NH4SnBr3 (space group R3)
functional: r2SCAN+rVV10
volume: 21.9 Å³/atom

UMnNa2Se4 (space group #10)
functional: r2SCAN
nearest neighbours (Mn–Se): 2.78 Å
nearest neighbours (U–Se): 2.79 Å
nearest neighbours (Na–Se): 2.97 Å

La2Ni2GeAs (space group P-6m2)
functional: r2SCAN
energy of formation: -0.97 eV/atom

PbKCsSe2 (space group #12)
functional: r2SCAN+rVV10
quadrupole coupling size (K): 3.60 MHz
highest NQR line (K): 1.82 MHz
field gradient Vzz (Pb): -22.9 ×10²¹ V/m²
field gradient's asymmetry (Pb): 0.20

GaLaCaGe (space group #38)
functional: r2SCAN
nearest neighbours (Ga–Ge): 2.63 Å
nearest neighbours (Ca–Ga): 3.16 Å
nearest neighbours (La–Ge): 3.18 Å

SrCa4Sn15 (space group P4/mmm)
functional: r2SCAN
volume: 26.9 Å³/atom

Cr2InSe4 (space group #227)
functional: r2SCAN
band centre from the Fermi level (filled shells, Se 4p): -3.96 eV

MnV5 (space group #65)
functional: r2SCAN
electrons per atom (filled shells, V 3d): 4.0
band centre from the Fermi level (filled shells, V 3d): -1.46 eV
electrons per atom (filled shells, Mn 3d): 5.8
band centre from the Fermi level (filled shells, Mn 3d): -2.10 eV

AuAgY (space group #129)
functional: r2SCAN
calculated band gap: 0.00 eV

TiP2S6 (space group P42/m)
functional: r2SCAN
electrons per atom (filled shells, Ti 3d): 2.6
band centre from the valence band top (filled shells, Ti 3d): -2.41 eV
electrons per atom (filled shells, P 3p): 2.9
electrons per atom (filled shells, S 3p): 4.5
band centre from the valence band top (filled shells, S 3p): -2.70 eV

Co2MgLaGe2 (space group #99)
functional: r2SCAN
energy of formation: -0.40 eV/atom

PuTlHF6 (space group #1)
functional: r2SCAN shifted to the HSE06 gap
refractive index at 589 nm (at 35° from b): 1.59
refractive index at 589 nm (at 31° from a): 1.64
refractive index at 589 nm (at 30° from c): 1.69

AuYb4LiO8 (space group #65)
functional: r2SCAN
hole mass (along a): 2.0 m_e
hole mass (along c): 2.0 m_e

BiGaCa4 (space group #15)
functional: r2SCAN
nearest neighbours (Ca–Ga): 3.07 Å
nearest neighbours (Ca–Bi): 3.30 Å

CePdF6 (space group P-31c)
functional: r2SCAN
energy above hull: 53 meV/atom
cohesive energy: 4.63 eV/atom
density: 4.70 g/cm³

RuAgO3 (space group #167)
functional: r2SCAN
net moment: 0.00 μB/atom

NiMn3 (space group #194)
functional: r2SCAN
nearest neighbours (Mn–Mn): 2.57 Å
nearest neighbours (Mn–Ni): 2.62 Å

Zn13Rh (space group #12)
functional: r2SCAN
permittivity at 633 nm (ε1): -5.3
permittivity at 633 nm (ε2): 39

BeHf (space group #63)
functional: r2SCAN
calculated band gap with spin-orbit coupling: 0.00 eV

Co2NiPt6 (space group Fmmm)
functional: r2SCAN
energy of formation: -0.14 eV/atom

MnPbKCl5 (space group #15)
functional: r2SCAN+U+rVV10
mean electron mass: 3.40 m_e

GaZnSm (space group #194)
functional: r2SCAN
field gradient Vzz (Zn): 7.82 ×10²¹ V/m²
field gradient's asymmetry (Zn): 0.00
quadrupole coupling size (Zn): 23.1 MHz
highest NQR line (Zn): 6.92 MHz
field gradient Vzz (Ga): 3.61 ×10²¹ V/m²
field gradient's asymmetry (Ga): 0.00

MnLaTeO6 (space group #15)
functional: r2SCAN+U
electrons per atom (filled shells, La 5d): 1.0
band centre from the valence band top (filled shells, La 5d): -4.15 eV
electrons per atom (filled shells, La 4f): 0.2
band centre from the valence band top (filled shells, La 4f): -3.01 eV
electrons per atom (filled shells, Mn 3d): 4.9
band centre from the valence band top (filled shells, Mn 3d): -3.88 eV

MnZn2RbCl8 (space group #2)
functional: r2SCAN+U+rVV10
Curie temperature: 4.6 K
mean field temperature: 7.6 K
Curie Weiss temperature: 7.6 K
magnon bandwidth: 2.2 meV
spin wave stiffness: 4.9 meV Å²
exchange stiffness: 0.03 pJ/m